DFT (r2SCAN) predicts that the (100) surface of LaNbPO (P4/nmm) (10.0 Å film) has a vacuum work function of 3.37 eV.
r2SCAN+D3(BJ)-ATM gives the neutral point defect Te_S (site 1 of 3) in Zn6S3Se2Te (Cm, monoclinic) (36-site supercell, all Δμ = 0 relative to the elemental phases) a formation energy of 1.20 eV.
PET-OMat-S (machine-learned potential) gives Ga3Al2P4As (Cm, monoclinic) an atomic volume of 21.4 Å³ per atom.
DFT-PBEsol gives an ultrathin sheet of W2Mo3S9Se a theoretical largest eigenvalue gap in the neighborhood of the Fermi level of 1.797 eV and a theoretical HOMO-LUMO energy gap ΔE_HL of 1.797 eV.
r2SCAN+D3(BJ) predicts that CsVSe3 (C222_1, orthorhombic) has a theoretical HOMO-LUMO energy gap ΔE_HL of 0.000 eV.
HSE12 gives FeCo6Pd(11-20) surface (P3m1, trigonal) (6.3 Å thick film) (remark: doubtful: the run may have ended in a false, metastable or unconverged electronic or spin state) a net magnetization of 1.94 Bohr magnetons per atom.
DFT (r2SCAN) predicts that Nb4CrN5(1 0 0) surface (I4/m, tetragonal) (6.9 Å thick film) has a DOS within ~0.2 eV of E_F of 0.405 states/eV per atom and a spin polarisation in the vicinity of the Fermi level of 2.33 %.
rMS-RPBEl predicts that Ta5NbS8 (Pm, monoclinic) has a DOS within ~0.4 eV of E_F of 0.389 states/eV per atom.
WC predicts that ZrTi5C6 (C2/m, monoclinic) has a DOS within ~0.4 eV of E_F of 0.166 states/eV per atom.
DFT-PBEsol gives the point defect Pb_Bi in AgBiF4 (I4_1md, tetragonal) (1-in-4 replacement) a net μ_spin per cell of 1 Bohr magnetons and a largest local magnetic moment (spin contribution) of 0.294 Bohr magnetons.
hybrid DFT (HSE06) predicts that Mg7InCu2Ga2 (P1) (middle pair) has a DOS within ~0.4 eV of E_F of 0.306 states/eV per atom.
DFT (r2SCAN) gives CrPd3Au (C2/c, monoclinic) (remark: not the ground state) a DOS within ~0.2 eV of E_F of 0.993 states/eV per atom, a spin polarisation in the vicinity of the Fermi level of 59.02 % and a largest local magnetic moment (spin contribution) of 3.631 Bohr magnetons.